tantalum hemicarbide in P$\bar{3}$1m, No. 162, (10$\bar{1}$1) face, t$_{film}$ = 10.1 Å
functional: vdW-DF3-opt1
remark: doubtful: it includes the strain energy of another functional's geometry
surface energy: 3.32 J/m²

gallium niobate in P2/c, No. 13, (010) face, t$_{film}$ = 16.7 Å
functional: DFT-HSE06
surface energy: 1.14 J/m²

dititanium carbide in I4$_1$/amd, No. 141, O$_\text{C}$, 1 out of 8
functional: DFT-r2SCAN
lattice constant a: 6.065 Å
lattice constant c: 8.613 Å
mean distance from the doped site to its 6 nearest neighbours: 2.100 Å
change in volume per atom: -1.065 %

Al$_6$RuSi$_2$ in P$\bar{6}$2m, No. 189, (10$\bar{1}$0) face, t$_{film}$ = 11.7 Å
functional: DFT-r2SCAN
mean distance to the nearest neighbour: 2.501 Å
distance between the film's outermost nuclei: 9.854 Å
shortest distance between two atoms: 2.432 Å

UN2 in Fm-3m, (111) surface, 12.1 Å film
functional: DFT-HSE06
ionization energy: 5.99 eV

InSnZn in F$\bar{4}$3m, No. 216, Ga$_\text{Zn}$, 1 out of 8
functional: DFT-r2SCAN
substitution energy: 0.15 eV

AlBaF$_6$Li in P312, No. 149, (11$\bar{2}$0) face, t$_{film}$ = 5.1 Å
functional: vdW-DF-C09
remark: doubtful: it includes the strain energy of another functional's geometry
surface energy: 0.72 J/m²

Cu$_2$HfIn in Fm$\bar{3}$m, No. 225, (110) face, t$_{film}$ = 6.7 Å
functional: WC
work function: 4.39 eV